crystal; space group; case; functional; remark; result; measured
rhombohedral rubidium scandium chloride Rb3Sc2Cl9; R-3c; (11-20) face, outermost layer Rb2Cl2, subsurface RbCl; r2SCAN+rVV10; -; surface energy 0.20 J/m²; -
6H-BTO; -; (10-10) face, outermost layer a half layer of Ba2Ti2, subsurface O, from the bulk band edges; r²SCAN; -; electron affinity 1.30 eV; BaTiO3 (phase not stated): electron affinity = 3.82 eV (conduction band minimum relative to vacuum)
Mg2Mo3O8; P63mc; Li on Mg's site, site 2b at 1/3 2/3 0; r2SCAN with HSE06 band edges; further charges may be stable; "zero phonon line (electron capture at charge 0) 1.92 eV; relaxation energy (electron capture at charge 0) 0.69 eV; mean phonon energy (electron capture at charge 0) 66 meV; lower bound on the Huang Rhys factor (electron capture at charge 0) 10.5; classical barrier to nonradiative capture (electron capture at charge 0) 0.55 eV; emission peak if radiative (electron capture at charge 0) 1.23 eV"; -
Rh2O3(II)-type aluminum oxide; -; Be incorporated on the Al sublattice (BeAl); r2SCAN with HSE06 band edges; further charges may be stable; "unpaired electrons (charge +1) 0.00; unpaired electrons (charge 0) 1; unpaired electrons (charge -1) 0.00"; -
molybdenite (molybdenum disulphide); P6_3/mmc; Au incorporated on the Mo sublattice (AuMo); HSE; -; emission width at 300 K (electron capture at charge 0) 0.16 eV; -
wurtzite beryllia; P6_3mc; defect pair of Li incorporated on the Be sublattice and a missing Be atom (LiBe–VBe); HSE; Li_Be–v_Be can rearrange into a lower defect; "transition level above valence band (0/-1) 1.56 eV; transition level below conduction band (0/-1) 8.01 eV; transition level above valence band (-1/-2) 2.38 eV; transition level below conduction band (-1/-2) 7.19 eV; transition level above valence band (-2/-3) 3.34 eV; transition level below conduction band (-2/-3) 6.24 eV"; -
Ba3CoNb2O9; P-3m1; (01-12) surface, ending in half a plane of O over BaNbO, from the bulk band edges; r2SCAN+U; -; ionization potential 5.13 eV; -
tetragonal silver beryllium tin selenide Ag2BeSnSe4; I-4; F incorporated on the Se sublattice (FSe); r2SCAN+rVV10 with HSE06 band edges; -; "transition level above valence band (+1/0) 0.51 eV; transition level below conduction band (+1/0) 0.92 eV; transition level above valence band (0/-1) 0.56 eV; transition level below conduction band (0/-1) 0.87 eV"; -